Q: What does LAK on r2SCAN geometries give for a Zn atom (bonded to 4 O; 2.60 Å from the defect) at interstitial H (charge -1; as a hydroxyl; nearest metals Zn at 2.6 Å, Zn at 2.6 Å, In at 2.7 Å, In at 2.7 Å and Zn at 3.0 Å) in a-InZnO (In:Zn = 1:1) (remark: such values missed their lab check; a learned potential made the glass; it may ionize in a larger cell; metals trap two of the electrons, and in HSE06 such forms are almost never as stable as charge +1; includes a lasting rearrangement of the glass)?
A: The ⁶⁷Zn NMR quadrupolar coupling parameter C_Q is 19.8 MHz.

Task: estimate the DFT (r2SCAN) result for a Zn atom (bonded to 4 O at 1.90 to 2.15 Å) in a-InZnO (In:Zn = 1:2) (defect-free, quenched sample 4) (remark: such values missed their lab check; a learned potential made the glass).
Answer: ⁶⁷Zn NMR quadrupolar coupling parameter C_Q 27.1 MHz and quadrupolar asymmetry 0.54

Q: What does HSE06 on r2SCAN geometries give for a Zn atom (with a share of the trapped electrons; neighbours O at 1.93, 2.00 and 2.05 Å; nearest metal Zn at 2.43 Å; 4.16 Å from the defect) at interstitial H (charge -1; as a hydroxyl; nearest metals Zn at 2.4 Å, Zn at 2.4 Å, Zn at 2.5 Å, Zn at 2.6 Å and Zn at 2.6 Å) in a-InZnO (In:Zn = 1:5) (remark: such values missed their lab check; a learned potential made the glass; it may ionize in a larger cell; metals trap two of the electrons, and in HSE06 such forms are almost never as stable as charge +1; includes a lasting rearrangement of the glass)?
A: The ⁶⁷Zn NMR quadrupolar coupling parameter C_Q is -18.1 MHz and the quadrupolar asymmetry is 0.66.

Task: estimate the HSE06 on r2SCAN geometries result for a Zn atom (bonded to 4 O; to 5 O without the defect; 3.90 Å from the defect) at interstitial H (charge -1; as a hydroxyl; nearest metals In at 2.4 Å, In at 2.5 Å, Zn at 2.6 Å, Zn at 2.8 Å and In at 3.0 Å) in a-InZnO (In:Zn = 1:3) (remark: such values missed their lab check; a learned potential made the glass; it may ionize in a larger cell; metals trap two of the electrons, and in HSE06 such forms are almost never as stable as charge +1).
Answer: ⁶⁷Zn NMR quadrupolar coupling parameter C_Q 31.1 MHz

Q: What does DFT (r2SCAN) give for a Zn atom (bonded to 5 O; 3.92 Å from the defect) at an O vacancy holding one H (charge +1; as H on metal; the missing O was bonded to 1 Ga and 2 Zn; nearest metals Ga at 1.8 Å, Zn at 2.1 Å, Zn at 2.8 Å, Zn at 3.2 Å and Zn at 3.3 Å) in amorphous multicomponent oxide with In, Ga and Zn cations in a mole ratio of 1:1:4 (remark: such values missed their lab check; a learned potential made the glass)?
A: The ⁶⁷Zn NMR quadrupolar coupling parameter C_Q is -28.2 MHz and the quadrupolar asymmetry is 0.32.

Task: estimate the LAK on r2SCAN geometries result for a Zn atom (bonded to 4 O; 4.00 Å from the defect) at interstitial H (charge -1; as a hydroxyl; nearest metals Zn at 2.2 Å, Zn at 2.3 Å, Zn at 2.3 Å, Zn at 2.4 Å and Zn at 2.5 Å) in a-GaZnO (Ga:Zn = 1:5) (remark: such values missed their lab check; a learned potential made the glass; it may ionize in a larger cell; metals trap two of the electrons, and in HSE06 such forms are almost never as stable as charge +1).
Answer: ⁶⁷Zn NMR quadrupolar coupling parameter C_Q -24.4 MHz

Q: What does HSE06 on r2SCAN geometries give for a Zn atom (bonded to 4 O; 2.59 Å from the defect) at interstitial H (charge +1; as a hydroxyl; nearest metals Zn at 2.4 Å, Zn at 2.5 Å, Zn at 2.6 Å, Zn at 3.2 Å and Zn at 3.2 Å) in amorphous Ga-Zn oxide (Ga:Zn = 1:2) (remark: such values missed their lab check; a learned potential made the glass)?
A: The ⁶⁷Zn NMR quadrupolar coupling parameter C_Q is 24.6 MHz.

Q: What does LAK on r2SCAN geometries give for a Zn atom (bonded to 5 O; 3.57 Å from the defect) at interstitial H (charge -1; as H on metal; nearest metals In at 1.7 Å, Ga at 2.5 Å, Ga at 3.1 Å, Ga at 3.1 Å and In at 3.2 Å) in amorphous In-Ga-Zn oxide (In:Ga:Zn = 1:2:1) (remark: such values missed their lab check; a learned potential made the glass; usually not the lowest form at this charge; the sign means little, as η is near 1)?
A: The ⁶⁷Zn NMR quadrupolar coupling parameter C_Q is -10.3 MHz.

Task: estimate the LAK on r2SCAN geometries result for a Zn atom (bonded to 4 O; 3.05 Å from the defect) at an O vacancy (charge +2; the missing O was bonded to 1 Ga and 3 Zn; nearest metals Zn at 1.7 Å, Zn at 2.4 Å, Ga at 2.4 Å, Zn at 3.0 Å and Ga at 3.3 Å) in amorphous In-Ga-Zn oxide (In:Ga:Zn = 1:1:2) (remark: such values missed their lab check; a learned potential made the glass; includes a lasting rearrangement of the glass).
Answer: ⁶⁷Zn NMR quadrupolar coupling parameter C_Q 28.3 MHz

Task: estimate the LAK on r2SCAN geometries result for a Zn atom (bonded to 5 O; to 6 O without the defect; 2.47 Å from the defect) at an O vacancy (charge +2; the missing O was bonded to 2 In and 2 Zn; nearest metals In at 2.2 Å, Zn at 2.5 Å, Zn at 2.5 Å, Zn at 2.9 Å and Zn at 3.2 Å) in amorphous multicomponent oxide with In, Ga and Zn cations in a mole ratio of 5:1:6 (remark: such values missed their lab check; a learned potential made the glass; includes a lasting rearrangement of the glass).
Answer: ⁶⁷Zn NMR quadrupolar coupling parameter C_Q 15.9 MHz

Task: estimate the LAK on r2SCAN geometries result for a Zn atom (bonded to 4 O; to 3 O without the defect; 2.50 Å from the defect) at interstitial H (charge +1; as a hydroxyl; nearest metals Ga at 2.4 Å, Zn at 2.5 Å, Zn at 2.5 Å, Ga at 2.6 Å and Ga at 2.8 Å) in a-GaZnO (Ga:Zn = 5:1) (remark: such values missed their lab check; a learned potential made the glass).
Answer: ⁶⁷Zn NMR quadrupolar coupling parameter C_Q 25.5 MHz

Task: estimate the DFT (r2SCAN) result for a Zn atom (bonded to 4 O; 3.74 Å from the defect) at an O vacancy holding two H (charge +2; as one H on metal and a hydroxyl; the missing O was bonded to 2 Ga and 1 Zn; nearest metals Zn at 1.7 Å, Ga at 1.8 Å, Ga at 3.0 Å, Ga at 3.1 Å and Ga at 3.6 Å) in a-GaZnO (Ga:Zn = 1:1) (remark: such values missed their lab check; a learned potential made the glass; includes a lasting rearrangement of the glass).
Answer: ⁶⁷Zn NMR quadrupolar coupling parameter C_Q 28.5 MHz and quadrupolar asymmetry 0.43

Q: What does HSE06 on r2SCAN geometries give for a Zn atom (with a share of the trapped electrons; neighbours O at 1.93, 2.04 and 2.06 Å; nearest metal Ga at 2.53 Å; 1.64 Å from the defect) at an O vacancy (charge 0; the missing O was bonded to 1 Ga and 3 Zn; nearest metals Ga at 1.6 Å, Zn at 1.6 Å, Zn at 2.1 Å, Zn at 2.4 Å and Ga at 3.4 Å) in amorphous multicomponent oxide with In, Ga and Zn cations in a mole ratio of 1:3:6 (remark: such values missed their lab check; a learned potential made the glass)?
A: The ⁶⁷Zn NMR quadrupolar coupling parameter C_Q is 9.9 MHz and the quadrupolar asymmetry is 0.56.

Task: estimate the DFT (r2SCAN) result for a Zn atom (bonded to 4 O at 1.91 to 2.16 Å) in amorphous In-Ga-Zn oxide (In:Ga:Zn = 2:1:3) (defect-free, quenched sample 7) (remark: such values missed their lab check; a learned potential made the glass; the sign means little, as η is near 1).
Answer: ⁶⁷Zn NMR quadrupolar coupling parameter C_Q -13.6 MHz and quadrupolar asymmetry 0.92

Q: What does DFT (r2SCAN) give for a Zn atom (bonded to 4 O at 1.91 to 2.05 Å) in a-GaZnO (Ga:Zn = 2:1) (defect-free, quenched sample 6) (remark: such values missed their lab check; a learned potential made the glass)?
A: The ⁶⁷Zn NMR quadrupolar coupling parameter C_Q is 22.4 MHz and the quadrupolar asymmetry is 0.80.

Task: estimate the DFT (r2SCAN) result for a Zn atom (bonded to 5 O; 3.81 Å from the defect) at an O vacancy (charge +2; the missing O was bonded to 4 In; nearest metals In at 2.1 Å, In at 2.3 Å, In at 2.5 Å, In at 2.6 Å and In at 3.3 Å) in a-InZnO (In:Zn = 2:1) (remark: such values missed their lab check; a learned potential made the glass; the sign means little, as η is near 1).
Answer: ⁶⁷Zn NMR quadrupolar coupling parameter C_Q -18.0 MHz and quadrupolar asymmetry 0.93